- KLi2P (R-3m): LDA computed band-gap energy 0.52 eV
- weberite-type La3TaO7 (Cmcm), uniaxial strain ε = -0.5% along [100]: N12 strain energy E_s 0.232 meV atom⁻¹, uniaxial stress (+ tensile, − compressive) -0.896 GPa
- HfZr2MoN4 (Pmmm): PBEsol V/N 11.2 A^3/atom
- AgCu2AsTe4 (I-42m): HSE06 (remark: doubtful) computed smallest direct gap 0.291 eV